Calculated properties

At the r2SCAN+SOC level, the (100) TiMoAl₂ surface (space group Imm2, no. 44) (thickness t = 12.2 Å) shows a surface energy of 2.18 J/m^2. According to GGA-PBEsol, the (101̄0) MoNi₂ surface (space group P6/mmm, no. 191) (thickness t = 10.5 Å) has a surface energy of 3.02 J/m^2. According to r2SCAN+SOC, the (110) Sc₂RuBi surface (space group P4/mmm, no. 123) (thickness t = 9.2 Å) has a surface energy of 1.17 J/m^2. At the LDA level, the (110) surface of ZrTiO4 (space group I41md) (9.4 Å film) (remark: doubtful: it includes the strain energy of another functional's geometry) shows a surface energy of 1.19 J/m^2. At the GGA-PBEsol level, the (010) CaAu₃Sn₃ surface (space group P2₁/m, no. 11) (thickness t = 4.7 Å) shows a surface energy of 0.67 J/m^2. According to BEEF-vdW, the (001) Ba₂NiN₂ surface (space group I4/mmm, no. 139) (thickness t = 12.6 Å) (remark: doubtful: it includes the strain energy of another functional's geometry) has a surface energy of 0.52 J/m^2. According to HSE, the (112̄0) silver gallium ditelluride surface (space group R3m, no. 160) (thickness t = 8.9 Å) (remark: doubtful: it includes the strain energy of another functional's geometry) has a surface energy of 0.07 J/m^2. At the r2SCAN+D4 level, the (010) CdZn₃S₂Se₂ surface (space group Cm, no. 8) (thickness t = 7.9 Å) shows a surface energy of 0.53 J/m^2. At the GGA-PBEsol level, the (110) Pd₅AgZn₄ surface (space group P4/mmm, no. 123) (thickness t = 8.2 Å) shows a surface energy of 1.55 J/m^2. At the rev-vdW-DF2 level, the (100) Sr₄Au₂N surface (space group I4/mmm, no. 139) (thickness t = 5.1 Å) (remark: doubtful: it includes the strain energy of another functional's geometry) shows a surface energy of 0.54 J/m^2. According to r2SCAN+D3(BJ)-ATM, the (010) Sc₃Cu surface (space group Pnma, no. 62) (thickness t = 4.3 Å) has a surface energy of 1.73 J/m^2. At the EAM (force field) level, the (112̄0) titanium surface (space group R3̄m, no. 166) (thickness t = 5.8 Å) shows a surface energy of 1.50 J/m^2. As measured, Ti (P63/mmc) has a mean surface energy of 1.7 J/m². According to r²SCAN, the (101) Sc₃Ru₂Al surface (space group P4/mmm, no. 123) (thickness t = 9.2 Å) has a surface energy of 2.11 J/m^2. At the LDA level, the (110) Ti₂NbIn surface (space group Fm3̄m, no. 225) (thickness t = 11.6 Å) (remark: doubtful: it includes the strain energy of another functional's geometry) shows a surface energy of 2.04 J/m^2. According to GGA-PBEsol, the (110) surface of GdAu2In (space group Fm-3m) (7.3 Å film) has a surface energy of 1.04 J/m^2. According to GGA-PBEsol, the (010) Ca₂AuGa surface (space group Amm2, no. 38) (thickness t = 4.1 Å) has a surface energy of 0.72 J/m^2. According to GGA-PBEsol, the (100) Mg₂LaInSi surface (space group I4mm, no. 107) (thickness t = 8.8 Å) has a surface energy of 1.10 J/m^2. According to MACE-MPA-0 (machine-learned potential), the (112̄0) HfZrCu₆ surface (space group R3̄, no. 148) (thickness t = 11.1 Å) has a surface energy of 1.53 J/m^2. At the r2SCAN+SOC level, the (100) Mo₃Al₈ surface (space group C2/m, no. 12) (thickness t = 4.5 Å) shows a surface energy of 2.25 J/m^2. At the GGA-PBEsol level, the (112̄0) Ga₄NP₃ surface (space group P3m1, no. 156) (thickness t = 9.2 Å) shows a surface energy of 0.47 J/m^2. According to GGA-PBEsol, the (101̄0) CaCu₂Al surface (space group R3̄m, no. 166) (thickness t = 12.1 Å) has a surface energy of 1.40 J/m^2. At the HSE level, the (110) LaY₄Au₅ surface (space group P4/mmm, no. 123) (thickness t = 5.0 Å) (remark: doubtful: it includes the strain energy of another functional's geometry) shows a surface energy of 0.98 J/m^2. According to r2SCAN+SOC, the (001) ScPdSi surface (space group Pnma, no. 62) (thickness t = 14.9 Å) has a surface energy of 1.89 J/m^2. According to PBEsol+SOC, the (001) surface of Pt5NiCu6 (space group Immm) (5.7 Å film) has a surface energy of 2.06 J/m^2.